According to r²SCAN, Ca$_{6}$S$_{5}$ in C2/m, no. 12 has a cell parameter a of 6.966 Å, a b of 12.06 Å, a lattice parameter c of 6.967 Å, a D$_{calc}$ of 2.411 g/cm3, an average distance from each atom to its closest neighbor of 2.844 Å and a conventional-cell β of 109.5 deg.